Computed values

Q: What does PET-OMat-S (machine-learned potential) give for LaPt$_{5}$As [P4/mmm]?
A: The atomic volume is 18.3 Å³ per atom.